Computed values

## Bi2Te5 (C2/m)
rVV10 results
mean nearest-neighbour (NN) distance of bismuth for a coordination number of 3: 3.061 Å

## BiSbS2Te (P2/m)
rVV10 results
mean nearest-neighbour (NN) distance of bismuth for a coordination number of 3: 2.812 Å
mean nearest-neighbour (NN) distance of antimony for a coordination number of 3: 2.723 Å